Computed values

LuGa$_{2}$AlO$_{6}$ (space group No. 146)
functional: HSE06@PBE
calculated smallest direct gap: 5.649 eV

Na$_{3}$Cl$_{2}$Br (space group No. 187), -3% biaxial strain in the (0001) plane
functional: PBE+D3(BJ)
calculated smallest direct gap: 3.920 eV